Computed values

NiB4 in R-3m was studied in optB88-vdW, where its average DOS within approximately ±0.2 eV of the Fermi level equals 0.173 states/eV per atom.